Formula & Symmetry & Case & Theory & Remark & Result \\
\hline
Fe5Ga2Si & I4/mmm & - & SevenNet-0 (machine-learned potential) & - & C44 94.09 GPa; VRH Poisson's ratio 0.357; v$_L$ (polycrystal) 5.423 km/s; shear sound speed (polycrystalline) 2.554 km/s; Θ$_D$ (elastic) 376.8 K \\
AgGaOS & P21/c & - & PBEsol & - & threshold energy for strong absorption (10 per micrometer) 2.781 eV; R at 589 nm 21.22 %; refractive index at 589 nm 2.687; imaginary refractive index (589 nm) 0.222; refractive index at 193 nm 1.707; imaginary refractive index (193 nm) 1.552 \\
InGa$_6$As$_5$Bi$_2$ & Imm2, No. 44 & - & PET-MAD-S 1.6 (machine-learned potential) & - & bulk modulus K 55 GPa \\
Sr6AsP2At3 & C2/m & -2% uniaxial strain along [100] & r²SCAN & - & a-axis lattice constant 7.788 Å; b lattice parameter 13.82 Å; c-axis lattice parameter 16.33 Å; crystal density 4.943 g/cm³; ⟨d$_{NN}$⟩ 3.168 Å; minimum first-shell distance around P 3.007 Å \\
Ta$_2$NbSiC$_4$ & P3m1, No. 156 & - & PBEsol & - & mean atomic volume 13.0 Å^3/atom \\
BaAg$_2$IrF$_8$ & P2/m, No. 10 & +4.5% biaxial strain in the (100) plane & r²SCAN & - & net magnetization 0.08 μB per atom \\
CdMg2ZnS4 & P3m1 & P3m1 order with 10% unlike pairs & B3PW91 & doubtful: it includes the strain energy of another functional's geometry & configurational energy relative to the ordered P3m1 structure containing 20% unlike pairs 0.765 meV atom⁻¹ \\
YSb & P4/mmm & - & PBEsol & doubtful & ⟨d$_{NN}$⟩ 3.244 Å \\